Compound & System & Theory & Remark & Result \\
\hline
substitutional Mg on Si sites at the (110) twin boundary of MnP-type NiSi & areal solute density 1/0.68 nm⁻² & RPBE & not checked against measurements; the fracture surfaces are metastable & effect of solute on work of separation, per solute atom, Rice-Wang (positive = cohesion-enhancing, negative = embrittling), without solute rearrangement to other surface sites -0.27 eV \\
Cl substituting for Co at the coincidence interface of Si-terminated CoSi2(111) with N-terminated WC-type TaN(0001) & one impurity atom per 0.86 nm², near-coincidence match of 7:12 surface cells, in-plane rotation 10.9°, misfit accommodated by straining TaN -2.2% and -2.2% & RPBE & the same calculation in r2SCAN missed its lab check; an idealized interface, with no sites tried inside the TaN; a lower structure may exist; the clean interface may be only metastable; the conductor would break within itself first; the fracture surfaces are metastable & solute-induced change in the work of separation per solute atom in the Rice-Wang model, solute on the CoSi$_{2}$ side after fracture (negative = embrittling) -2.34 eV \\
Si at the coincidence-site interface formed by Cu(111) and 3C-SiC(-1-1-1) with C termination & one impurity atom per 0.72 nm², near-coincidence match of 13:9 surface cells, in-plane rotation 13.9°, misfit accommodated by straining SiC -1.4% and -1.4% & RPBE & the same calculation in r2SCAN missed its lab check; an idealized interface, with no sites tried inside the SiC & solute-induced change in the work of separation per solute atom in the Rice-Wang model, solute on the Cu side after fracture (negative = embrittling) 0.24 eV \\
C at the coincidence interface of Ir(111) with TiN(001) & one solute atom per 1.02 nm², matched at 16:11 surface cells, rotated by 4.3°, TiN strained by 3.6% and 0.3% & RPBE & the same calculation in r2SCAN missed its lab check; an idealized interface, with no sites tried inside the TiN & solute-induced change in the work of separation per solute atom in the Rice-Wang model, solute on the Ir side after fracture (negative = embrittling) -0.04 eV \\